DFT results

- (101) surface of α-cristobalite SiO2 with 4.9 Q³ silanols/nm², band of the Si-O stretch of OH bonded to Si (mixed with the bend of OH bonded to Si; motion of the slab's own bonds; the lower in wavenumber of 2 such; one mode per cell) at the reacting site after the step O-HfCl3* + H2O2 → O-HfCl2(OOH)* + HCl (earlier: HfCl4 binds at O-H and loses Cl as HCl), computational cell 1.6 nm² in area: HSE06-D3(BJ) (remark: not checked against measurements; the product may have lower forms) out-of-plane IR intensity per cell 80 km/mol
- gas-phase dissociative electron attachment e⁻ + YCp2(SiH3) → YCp(SiH3) + Cp⁻: ωB97M-V//ωB97X-D3(BJ) (remark: not checked against measurements) thermochemical threshold at 0 K 3.04 eV